Simulation summary

| formula | symmetry | system | functional | remark | substitution energy [eV] |
|---|---|---|---|---|---|
| ordered MgGe0.5Si0.5O3 | R3, rhombohedral | In-for-Si substitution, 1 in every 4 substituted | DFT (PBE) | - | 6.2 |
| Y4P2S3 | P-6m2, hexagonal | F-for-S substitution, 1 in every 9 substituted | DFT (PBEsol) | doubtful: it includes the strain energy of another functional's geometry | -2.5 |
| Cd2Zn4S5Se | P3m1, trigonal | Ag-for-Cd substitution (next to 1 S and 3 Se), 1 in every 6 substituted | DFT-LDA | doubtful: it includes the strain energy of another functional's geometry | 1.1 |
| 1T-HfS2 | - | Te-for-S substitution, 1 in every 18 substituted | SevenNet-0+D3(BJ) (machine-learned potential) | - | 1.2 |
| cesium oxide CsO2 | I4/mmm, tetragonal | N-for-O substitution, biaxial ε∥ = -2% on (001), doping level 1/16 | DFT (PBEsol) | - | 1.2 |
| Al-Os compound Al13Os4 | P-1, triclinic | Fe-for-Al substitution (site 7 of 7), 1 in every 26 substituted | DFT (PBE) | - | 0.7 |
| ordered Sn0.5Ge0.25Si0.25O2 | Cmmm, orthorhombic | Al-for-Sn substitution, 1 in every 4 substituted | SevenNet-l3i5 (machine-learned potential) | - | -2.6 |
| Ti5Pd3Si8 | Pm | Ni substituting for Pd (site 1 of 3), 1 in 6 | DFT (PBE) | doubtful: it includes the strain energy of another functional's geometry | 0.3 |
| ordered Cd0.25Hg0.75Te | Pmm2, orthorhombic | Li-for-Hg substitution (site 1 of 4), 1 in every 12 substituted | r2SCAN meta-GGA | doubtful | -1.0 |
| tetragonal ZrOS | P4/nmm | Sc substituting for Zr, 1 in 8 | DFT-LDA | doubtful: it includes the strain energy of another functional's geometry | 1.0 |
| BN | - | C-for-N substitution in a sheet, 1 in every 16 substituted | DFT (PBEsol) | - | 4.6 |
| MgAl2O4 | R3m | Si substituting for Al (4-fold site), 1 in 8 | DFT (PBEsol) | - | 3.8 |
| barium strontium niobium oxide Ba3SrNb2O9 | P-3m1, trigonal | Ge-for-Nb substitution, 1 in every 4 substituted | DFT (PBE) | - | 6.2 |
| D022 TiAl3 | I4/mmm, tetragonal | Hf-for-Ti substitution, 1 in every 9 substituted | SevenNet-l3i5 (machine-learned potential) | - | 0.2 |
| Ge3C | P3m1 | Si substituting for Ge (site 6 of 6), 1 in 24 | DFT (PBEsol) | - | -0.1 |
| ordered Sc0.25Ga0.5Al0.25N | P-42m, tetragonal | Pb-for-Ga substitution, 1 in every 8 substituted | SCAN | doubtful: it includes the strain energy of another functional's geometry | 3.8 |
| beta-Co | - | substitutional Ru, 1 in every 27 substituted | DFT (PBEsol) | - | 0.8 |
| Si2C3 | I-4m2 | B substituting for C (site 4 of 4), 1 in 30 | SevenNet-0 (machine-learned potential) | - | 1.9 |
| TaMoSe4 | P-6m2 | Cl substituting for Se (next to 3 Ta), 1 in 16 | r2SCAN meta-GGA | doubtful: it includes the strain energy of another functional's geometry | -1.0 |
| Mg-Al compound Mg5Al3 | Amm2, orthorhombic | Zn-for-Al substitution (site 2 of 3), 1 in every 24 substituted | r2SCAN meta-GGA | doubtful: it includes the strain energy of another functional's geometry | 0.0 |
| MgCdSSe | P3m1 | Cu substituting for Mg, 1 in 9 | DFT (PBEsol) | doubtful | 3.1 |
| Ga5As4Bi | Cm | P substituting for As (site 2 of 2), 1 in 12 | r2SCAN meta-GGA | doubtful: it includes the strain energy of another functional's geometry | 0.0 |
| ordered AgIn0.5Ga0.5Te2 | I-4, tetragonal | Ti-for-Ga substitution, 1 in every 5 substituted | r2SCAN meta-GGA | - | -0.3 |
| In2CTe | R3m, rhombohedral | Cl-for-Te substitution, 1 in every 7 substituted | PBE+D4 | doubtful: it includes the strain energy of another functional's geometry | -0.6 |